Calculated properties

crystal; symmetry; case; theory; remark; result; experiment
PdNiAg2Cs2Se4; No. 25; -; PET-OMat-S (machine-learned potential); -; enthalpy of formation -0.35 eV/atom; -
TaCs2OI5; No. 107; -; r²SCAN; -; mean atomic volume 43.6 Å³ per atom; -
BiSbOS2; No. 36; -; r²SCAN; -; "a 3.819 Å; cell length b 16.52 Å; c 7.074 Å; density ρ 6.114 g cm⁻³; average nearest-neighbor distance ⟨d_NN⟩ 2.386 Å"; -
GaCdNi2Fe4; No. 115; -; PBEsol+DMFT; -; "maximum dynamically screened moment of a d shell in the paramagnetic state 2.506 μB; maximum instantaneous local moment of a d shell 2.719 μB"; -
Mn5S6; No. 163; -; PBEsol+DMFT; not the ground state; "maximum dynamically screened moment of a d shell in the paramagnetic state 2.786 μB; maximum instantaneous local moment of a d shell 3.147 μB"; -
MgHf2Ni9; P4/mmm; -; PET-OMat-S (machine-learned potential); without LO-TO splitting; highest-frequency Γ mode without LO–TO splitting 336 cm-1; -
tetragonal tungstia; No. 130; +3.6% uniaxial strain along [100], other dimensions held; PBEsol; -; "average nearest-neighbor distance ⟨d_NN⟩ 1.856 Å; minimum first-shell coordination distance d_min of W 1.781 Å; maximum distance from W to its first-shell neighbors 2.132 Å"; -
bismuth selenide chloride; No. 11; -; r2SCAN+rVV10; -; calculated E_g 1.35 eV; -
C4Br4S3; No. 2; -; rVV10; doubtful; CBM effective mass 1.43 m₀; -
Ba2Ag4InGe3; P-4m2; -; r²SCAN; -; bulk modulus B 60 GPa; -
TaK3SeTe3; No. 160; -; HSE06; -; calculated E_g 1.95 eV; -
SnCu5; No. 65; at 8 GPa; GAM; -; DOS near E_F (about ±0.2 eV) 0.271 states/eV per atom; -
Zr3GeO8; No. 121; -; HSE06; -; "a 5.003 Å; c 10.46 Å; density ρ 6.019 g cm⁻³; average nearest-neighbor distance ⟨d_NN⟩ 1.940 Å; minimum first-shell coordination distance d_min of O 1.772 Å; maximum distance from O to its first-shell neighbors 2.170 Å"; a = 5.005, c = 10.55 Å (neutron diffraction)
C2H6Te6; No. 14; -; HSE06+D3(BJ); doubtful: it includes the strain energy of another functional's geometry; enthalpy of formation 0.51 eV/atom; -
Hf2CN4; No. 164; +3% biaxial strain in the (0001) plane; HSE06; -; "calculated E_g^dir 3.543 eV; orientationally averaged effective hole mass (harmonic average) 1.005 m₀; average in-plane stress (σ_xx + σ_yy)/2 (tensile > 0) 8.603 GPa"; -
PtEu2; No. 225; -; SevenNet-l3i5 (machine-learned potential); -; min. optical phonon freq. at Γ (imag. as negative) 78.78 cm-1; -